Calculated properties

With vdW-DF2, we obtain for InCuS [R-3m] (remark: doubtful: the average over energy may be far from the value at the Fermi level itself, and can even change the other way) a density of states within about 0.4 eV of the Fermi level of 0.275 states/eV per atom.

Calculations on Zr2Ni12Si7 [P-3] (-1.2% biaxial strain in the (11-20) plane) with GGA-PBEsol yield a density of states within about 0.4 eV of the Fermi level of 0.517 states/eV per atom, an energy relative to the unstrained cell of 3.265 meV/atom and a mean in-plane stress, positive in tension of -3.535 GPa.